Calculated properties

compound  system  method  remark  In 1s binding energy shift without final-state effects, relative to the In average in the defect-free film [eV]  In 1s binding energy shift in the initial-state approximation, relative to the same atom without the defect [eV]
amorphous InZnO_x (In/Zn = 2/1)  In atom (bonded to 5 O; 3.88 Å from the defect) at an O vacancy (charge 0; the missing O was bonded to 4 In; nearest metals In at 1.7 Å, In at 2.4 Å, In at 2.5 Å, In at 2.8 Å and Zn at 3.7 Å)  r²SCAN  not checked against measurements; a learned potential made the glass; includes a lasting rearrangement of the glass; with the core hole its sign may differ  0.50  0.13